Calculated properties

With r²SCAN, we obtain for Heusler Co$_{2}$ZrSn (Fm$\bar{3}$m) a real part of the dielectric function at 633 nm of 28 and an imaginary part of the dielectric constant at a wavelength of 633 nm of 19.

With r²SCAN, we obtain for Ca$_{2}$Pd$_{4}$Bi$_{3}$ (Cmce) a real part of the dielectric function at 633 nm of -4.0 and an imaginary part of the dielectric constant at a wavelength of 633 nm of 14.

Calculations on ZrSnS$_{2}$ (P6$_{3}$/mmc) with r²SCAN yield a real part of the dielectric function at 633 nm of 1.6 and an imaginary part of the dielectric constant at a wavelength of 633 nm of 7.9.

With r²SCAN, we obtain for Ti2Ta3Al3 (Pmmm) a real part of the dielectric function at 633 nm of -2.4 and an imaginary part of the dielectric constant at a wavelength of 633 nm of 21.

Calculations on Cu$_{2}$AgZn (Cmcm) with r²SCAN yield a real part of the dielectric function at 633 nm of -20 and an imaginary part of the dielectric constant at a wavelength of 633 nm of 6.3.

With r²SCAN, we obtain for ordered BaMg$_{0.5}$Zn$_{0.5}$ (P4/mmm) a real part of the dielectric function at 633 nm of -1.2 and an imaginary part of the dielectric constant at a wavelength of 633 nm of 15.

Calculations on Hf4GeAs (P4/mcc) with r²SCAN yield a real part of the dielectric function at 633 nm of 5.4 and an imaginary part of the dielectric constant at a wavelength of 633 nm of 19.

Calculations on ZrFe4Pt (F-43m) with r²SCAN yield a real part of the dielectric function at 633 nm of -5.2 and an imaginary part of the dielectric constant at a wavelength of 633 nm of 29.

With r²SCAN, we obtain for Mg$_{2}$Pd$_{5}$Pt (Pbam) a real part of the dielectric function at 633 nm of -6.2 and an imaginary part of the dielectric constant at a wavelength of 633 nm of 17.

With r²SCAN, we obtain for Pd4Cu3 (R-3m) a real part of the dielectric function at 633 nm of -10 and an imaginary part of the dielectric constant at a wavelength of 633 nm of 16.

With r²SCAN, we obtain for Ba2RhPtSn4 (Amm2) a real part of the dielectric function at 633 nm of 2.7 and an imaginary part of the dielectric constant at a wavelength of 633 nm of 11.

Calculations on ordered Hf$_{0.5}$Ti$_{0.5}$As$_{0.5}$P$_{0.5}$ (P$\bar{6}$m2) with r²SCAN yield a real part of the dielectric function at 633 nm of 5.5 and an imaginary part of the dielectric constant at a wavelength of 633 nm of 19.

Calculations on Ni$_{3}$GaB (P6$_{3}$/mmc) with r²SCAN yield a real part of the dielectric function at 633 nm of -1.5 and an imaginary part of the dielectric constant at a wavelength of 633 nm of 12.

With r²SCAN, we obtain for FeRh$_{3}$Ga$_{2}$ (P$\bar{3}$m1) a real part of the dielectric function at 633 nm of 14 and an imaginary part of the dielectric constant at a wavelength of 633 nm of 20.

Calculations on SrPtSb (P$\bar{6}$m2) with r²SCAN+rVV10 yield a real part of the dielectric function at 633 nm of -5.2 and an imaginary part of the dielectric constant at a wavelength of 633 nm of 6.7.

Calculations on Ta4Co3 (P6/mmm) with r²SCAN yield a real part of the dielectric function at 633 nm of -0.68 and an imaginary part of the dielectric constant at a wavelength of 633 nm of 29.

Calculations on YSn$_{2}$Bi (P4/mmm) with r²SCAN+rVV10 yield a real part of the dielectric function at 633 nm of -15 and an imaginary part of the dielectric constant at a wavelength of 633 nm of 26.

With r²SCAN, we obtain for ZrPd$_{4}$Sn (Cmmm) a real part of the dielectric function at 633 nm of 7.3 and an imaginary part of the dielectric constant at a wavelength of 633 nm of 17.

Calculations on AgCoSe$_{2}$ (C2/m) with r²SCAN yield a real part of the dielectric function at 633 nm of 14 and an imaginary part of the dielectric constant at a wavelength of 633 nm of 15.

With r²SCAN+rVV10, we obtain for Ni$_{3}$PtSe$_{8}$ (R$\bar{3}$m) a real part of the dielectric function at 633 nm of 4.6 and an imaginary part of the dielectric constant at a wavelength of 633 nm of 21.

With r²SCAN, we obtain for Y4CuAg2Al (R-3m) a real part of the dielectric function at 633 nm of -1.1 and an imaginary part of the dielectric constant at a wavelength of 633 nm of 12.

Calculations on ordered Hf$_{0.5}$Ti$_{0.5}$Ni$_{2}$Al (P4/mmm) with r²SCAN yield a real part of the dielectric function at 633 nm of 9.7 and an imaginary part of the dielectric constant at a wavelength of 633 nm of 11.

With r²SCAN, we obtain for Sr$_{2}$Pd$_{4}$P$_{3}$ (I$\bar{4}$m2) a real part of the dielectric function at 633 nm of -1.7 and an imaginary part of the dielectric constant at a wavelength of 633 nm of 14.

Calculations on Ca$_{5}$MgCu$_{4}$ (C2/m) with r²SCAN yield a real part of the dielectric function at 633 nm of -10 and an imaginary part of the dielectric constant at a wavelength of 633 nm of 5.5.

Calculations on La$_{2}$MgRh$_{4}$As$_{3}$ (P$\bar{4}$m2) with r²SCAN yield a real part of the dielectric function at 633 nm of 6.6 and an imaginary part of the dielectric constant at a wavelength of 633 nm of 16.

With r²SCAN+rVV10, we obtain for La4GaSeS2 (P2/m) a real part of the dielectric function at 633 nm of -1.6 and an imaginary part of the dielectric constant at a wavelength of 633 nm of 6.3.

Calculations on IrPd$_{2}$Ga$_{2}$ (Cmmm) with r²SCAN yield a real part of the dielectric function at 633 nm of -0.97 and an imaginary part of the dielectric constant at a wavelength of 633 nm of 16.

Calculations on Ba$_{2}$NiPd (R3m) with r²SCAN+rVV10 yield a real part of the dielectric function at 633 nm of 1.7 and an imaginary part of the dielectric constant at a wavelength of 633 nm of 13.

With r²SCAN, we obtain for Ta$_{2}$WMn (Pmma) a real part of the dielectric function at 633 nm of 5.4 and an imaginary part of the dielectric constant at a wavelength of 633 nm of 26.

Calculations on MgPd$_{2}$Al (P4/mmm) with r²SCAN yield a real part of the dielectric function at 633 nm of -9.0 and an imaginary part of the dielectric constant at a wavelength of 633 nm of 3.6.

With r²SCAN, we obtain for YIr3Si2 (P6/mmm) a real part of the dielectric function at 633 nm of 6.1 and an imaginary part of the dielectric constant at a wavelength of 633 nm of 14.

With r²SCAN, we obtain for Ni$_{6}$ZnAl (P4/mmm) a real part of the dielectric function at 633 nm of -12 and an imaginary part of the dielectric constant at a wavelength of 633 nm of 22.